DFT results

formula, case, theory, d(Ru–Cl) of the breaking bond [Å], Mayer bond order for the Ru-Cl bond being cleaved, d(H–O) of the breaking bond [Å], Mayer bond order for the H-O bond being cleaved, distance between the Ru and O atoms of the bond being made [Å], Mayer bond order of the forming Ru-O bond
transition state for the protolysis reaction RuCl4 + CH3CH(CH3)OH → Ru(CH3CH(CH3)O)Cl3 + HCl in the gas phase, on the singlet potential energy surface, ωB97X-D3(BJ), 2.50, 0.57, 1.26, 0.34, 1.86, 0.77